Simulation summary

Task: estimate the r2SCAN meta-GGA result for Pd5Au5Zn2 (C2/m).
Answer: plasma frequency 5.77 eV, rms Fermi velocity 8.17 ×10⁵ m/s, resistivity times mean free path 12.6 ×10⁻¹⁶ Ω m², lowest plasma frequency 5.58 eV, highest plasma frequency 6.04 eV and resistivity times mean free path along best axis 11.4 ×10⁻¹⁶ Ω m²

Q: What does r2SCAN meta-GGA give for ScPd5Al2 (I4/mmm)?
A: The plasma frequency is 4.04 eV, the rms Fermi velocity is 6.44 ×10⁵ m/s, the resistivity times mean free path is 20.8 ×10⁻¹⁶ Ω m², the lowest plasma frequency is 3.24 eV, the highest plasma frequency is 4.38 eV and the resistivity times mean free path along best axis is 17.5 ×10⁻¹⁶ Ω m².

Task: estimate the r2SCAN+U result for AgCuPd2F8 (C2/m).
Answer: plasma frequency 0.77 eV, rms Fermi velocity 0.79 ×10⁵ m/s, resistivity times mean free path 75.4 ×10⁻¹⁶ Ω m², lowest plasma frequency 0.62 eV, highest plasma frequency 0.96 eV and resistivity times mean free path along best axis 54.4 ×10⁻¹⁶ Ω m²

Q: What does r2SCAN+rVV10 give for PdBiSb (F-43m)?
A: The plasma frequency is 4.15 eV, the rms Fermi velocity is 7.54 ×10⁵ m/s and the resistivity times mean free path is 23.2 ×10⁻¹⁶ Ω m².

Q: What does r2SCAN meta-GGA give for CaMgZn4 (F-43m)?
A: The plasma frequency is 6.21 eV, the rms Fermi velocity is 9.17 ×10⁵ m/s and the resistivity times mean free path is 12.4 ×10⁻¹⁶ Ω m².

Q: What does r2SCAN meta-GGA give for La3Pt8Sb (R3m)?
A: The plasma frequency is 2.38 eV, the rms Fermi velocity is 2.97 ×10⁵ m/s, the resistivity times mean free path is 28.1 ×10⁻¹⁶ Ω m², the lowest plasma frequency is 2.17 eV, the highest plasma frequency is 2.48 eV and the resistivity times mean free path along best axis is 25.4 ×10⁻¹⁶ Ω m².

Q: What does r2SCAN meta-GGA give for BaPt3GeSb (Cmcm)?
A: The plasma frequency is 3.20 eV, the rms Fermi velocity is 5.04 ×10⁵ m/s, the resistivity times mean free path is 26.6 ×10⁻¹⁶ Ω m², the lowest plasma frequency is 2.72 eV, the highest plasma frequency is 3.67 eV and the resistivity times mean free path along best axis is 23.4 ×10⁻¹⁶ Ω m².

Q: What does r2SCAN meta-GGA give for ordered Ba0.5Sr0.5Mg (P4/mmm)?
A: The plasma frequency is 3.53 eV, the rms Fermi velocity is 4.85 ×10⁵ m/s, the resistivity times mean free path is 21.5 ×10⁻¹⁶ Ω m², the lowest plasma frequency is 3.15 eV, the highest plasma frequency is 3.70 eV and the resistivity times mean free path along best axis is 19.5 ×10⁻¹⁶ Ω m².

Task: estimate the r2SCAN+rVV10 result for Ca2InSbP (P21/m).
Answer: plasma frequency 4.08 eV, rms Fermi velocity 10.4 ×10⁵ m/s, resistivity times mean free path 32.2 ×10⁻¹⁶ Ω m², lowest plasma frequency 0.74 eV, highest plasma frequency 5.14 eV and resistivity times mean free path along best axis 20.4 ×10⁻¹⁶ Ω m²

Task: estimate the r2SCAN meta-GGA result for Sr7Al13 (P-3m1).
Answer: plasma frequency 3.29 eV, rms Fermi velocity 4.82 ×10⁵ m/s, resistivity times mean free path 24.6 ×10⁻¹⁶ Ω m², lowest plasma frequency 1.81 eV, highest plasma frequency 3.82 eV and resistivity times mean free path along best axis 19.3 ×10⁻¹⁶ Ω m²

Task: estimate the r2SCAN meta-GGA result for Zr6RuTe2 (P-62m).
Answer: plasma frequency 3.49 eV, rms Fermi velocity 3.90 ×10⁵ m/s, resistivity times mean free path 16.6 ×10⁻¹⁶ Ω m², lowest plasma frequency 2.10 eV, highest plasma frequency 5.25 eV and resistivity times mean free path along best axis 7.55 ×10⁻¹⁶ Ω m²

Q: What does r2SCAN meta-GGA give for FeRh5Al4 (P4/mmm)?
A: The plasma frequency is 3.97 eV, the rms Fermi velocity is 5.67 ×10⁵ m/s, the resistivity times mean free path is 21.1 ×10⁻¹⁶ Ω m², the lowest plasma frequency is 3.42 eV, the highest plasma frequency is 4.22 eV and the resistivity times mean free path along best axis is 17.8 ×10⁻¹⁶ Ω m².

Q: What does r2SCAN meta-GGA give for Pd8Bi2As (P4/mmm)?
A: The plasma frequency is 3.46 eV, the rms Fermi velocity is 3.42 ×10⁵ m/s, the resistivity times mean free path is 16.6 ×10⁻¹⁶ Ω m², the lowest plasma frequency is 2.61 eV, the highest plasma frequency is 3.81 eV and the resistivity times mean free path along best axis is 13.5 ×10⁻¹⁶ Ω m².

Task: estimate the r2SCAN meta-GGA result for Y3MgPd2 (P4/mmm).
Answer: plasma frequency 4.46 eV, rms Fermi velocity 5.07 ×10⁵ m/s, resistivity times mean free path 13.3 ×10⁻¹⁶ Ω m², lowest plasma frequency 3.60 eV, highest plasma frequency 4.84 eV and resistivity times mean free path along best axis 11.9 ×10⁻¹⁶ Ω m²

Q: What does r2SCAN meta-GGA give for YRuIn (P-62m)?
A: The plasma frequency is 2.88 eV, the rms Fermi velocity is 2.77 ×10⁵ m/s, the resistivity times mean free path is 18.3 ×10⁻¹⁶ Ω m², the lowest plasma frequency is 2.62 eV, the highest plasma frequency is 3.01 eV and the resistivity times mean free path along best axis is 18.1 ×10⁻¹⁶ Ω m².

Q: What does r2SCAN meta-GGA give for Sc4Ir2PdGa (R-3m)?
A: The plasma frequency is 4.76 eV, the rms Fermi velocity is 5.37 ×10⁵ m/s, the resistivity times mean free path is 12.4 ×10⁻¹⁶ Ω m², the lowest plasma frequency is 4.37 eV, the highest plasma frequency is 4.95 eV and the resistivity times mean free path along best axis is 11.5 ×10⁻¹⁶ Ω m².

Task: estimate the r2SCAN meta-GGA result for HfCrSi (Pnma).
Answer: plasma frequency 2.83 eV, rms Fermi velocity 2.98 ×10⁵ m/s, resistivity times mean free path 20.5 ×10⁻¹⁶ Ω m², lowest plasma frequency 1.25 eV, highest plasma frequency 4.45 eV and resistivity times mean free path along best axis 9.12 ×10⁻¹⁶ Ω m²

Task: estimate the r2SCAN meta-GGA result for Ti6Fe5Zn (Immm).
Answer: plasma frequency 3.77 eV, rms Fermi velocity 3.46 ×10⁵ m/s, resistivity times mean free path 13.4 ×10⁻¹⁶ Ω m², lowest plasma frequency 3.33 eV, highest plasma frequency 4.22 eV and resistivity times mean free path along best axis 11.4 ×10⁻¹⁶ Ω m²

Task: estimate the r2SCAN meta-GGA result for Y2NiGa7 (P4mm).
Answer: plasma frequency 3.33 eV, rms Fermi velocity 5.76 ×10⁵ m/s, resistivity times mean free path 29.8 ×10⁻¹⁶ Ω m², lowest plasma frequency 2.22 eV, highest plasma frequency 3.76 eV and resistivity times mean free path along best axis 25.3 ×10⁻¹⁶ Ω m²

Q: What does r2SCAN meta-GGA give for Sr5In9 (R-3m)?
A: The plasma frequency is 3.25 eV, the rms Fermi velocity is 5.57 ×10⁵ m/s, the resistivity times mean free path is 28.0 ×10⁻¹⁶ Ω m², the lowest plasma frequency is 1.70 eV, the highest plasma frequency is 3.80 eV and the resistivity times mean free path along best axis is 21.3 ×10⁻¹⁶ Ω m².

Q: What does r2SCAN meta-GGA give for VCo3In2 (P4/mmm)?
A: The plasma frequency is 2.65 eV, the rms Fermi velocity is 2.60 ×10⁵ m/s, the resistivity times mean free path is 20.1 ×10⁻¹⁶ Ω m², the lowest plasma frequency is 1.57 eV, the highest plasma frequency is 3.05 eV and the resistivity times mean free path along best axis is 14.4 ×10⁻¹⁶ Ω m².

Q: What does r2SCAN meta-GGA give for La2RhIn8 (P4/mmm)?
A: The plasma frequency is 4.52 eV, the rms Fermi velocity is 7.30 ×10⁵ m/s, the resistivity times mean free path is 18.3 ×10⁻¹⁶ Ω m², the lowest plasma frequency is 3.17 eV, the highest plasma frequency is 5.06 eV and the resistivity times mean free path along best axis is 14.9 ×10⁻¹⁶ Ω m².

Task: estimate the r2SCAN+rVV10 result for C8H3ClN3OS4 (Pna21).
Answer: plasma frequency 0.43 eV, rms Fermi velocity 0.86 ×10⁵ m/s, resistivity times mean free path 261 ×10⁻¹⁶ Ω m², lowest plasma frequency 0.33 eV, highest plasma frequency 0.47 eV and resistivity times mean free path along best axis 191 ×10⁻¹⁶ Ω m²

Q: What does r2SCAN meta-GGA give for MnRh2 (Pnma)?
A: The plasma frequency is 3.14 eV, the rms Fermi velocity is 2.31 ×10⁵ m/s, the resistivity times mean free path is 12.6 ×10⁻¹⁶ Ω m², the lowest plasma frequency is 2.06 eV, the highest plasma frequency is 3.73 eV and the resistivity times mean free path along best axis is 9.98 ×10⁻¹⁶ Ω m².